1. α-GeSe, Cu incorporated on the Ge sublattice, site fraction 1/16: r²SCAN+rVV10 lattice parameter a 11.03 angstrom, b 3.786 angstrom, c 4.549 angstrom, average bond length at the dopant site (3 nearest neighbors) 2.318 angstrom, change in cell volume per atom -0.181 %
2. MgIrZn2 in I-4m2, (100) surface, 5.6 Å film: DFT-LDA calculated bandgap 0.00 eV
3. Mg$_2$SiO$_4$ in P-3m1, H incorporated on the O sublattice (site 1 of 2), site fraction 1/24: hybrid DFT (HSE06) (remark: doubtful: it includes the strain energy of another functional's geometry) substitution energy 7.57 eV
4. MoRh2Co in I4/mmm, (100) surface, 5.6 Å film: DFT (r2SCAN) calculated bandgap 0.00 eV